With r²SCAN on r²SCAN+rVV10 geometries, we obtain for a C atom (bonded to 2 C and N, and to Cu of the surface) of intact adsorbed aniline on clean Cu(100) (coverage = 0.99/nm2) a Bader effective charge of carbon in the ground state of 0.32 e, a Bader charge of C with the core hole (hole charge included) of -0.87 e and an increase in the adsorbate's Bader electron population with the core hole (an overestimate of the charge transfer) of 0.90.
Calculations on a C atom (bonded to H, O and 2 C) of intact adsorbed iPrOH on unfunctionalized (0001) face of hexagonal La₂O₃ (coverage = 0.83/nm2) with r²SCAN on r²SCAN+rVV10 geometries yield a Bader effective charge of carbon in the ground state of 0.55 e.
Calculations on a C atom (in a molecule with no bond to the surface; bonded to H, O and C) of intact adsorbed benzaldehyde on α-cristobalite SiO2(101) with 2.4 OSiMe3 and 2.4 OH per nm² (coverage 0.61 per nm²) with r²SCAN on r²SCAN+rVV10 geometries (remark: one of several forms of this termination; at best metastable, as a reacted form is lower; less sure, as electrons probably drifted into a level that the hole pulls down) yield a Bader charge of C with the core hole (hole charge included) of -0.16 e and an increase in the adsorbate's Bader electron population with the core hole (an overestimate of the charge transfer) of 0.11.
With r²SCAN on r²SCAN+rVV10 geometries, we obtain for a C atom (bonded to 3 H and N; one of 3 alike) of intact adsorbed AlH3(NMe3) on Ru(0001), with a full layer of H in fcc hollows (coverage 0.99 per nm²) a Bader effective charge of carbon in the ground state of 0.23 e and an initial-state C 1s CLS range over like atoms (max − min) of 0.25 eV.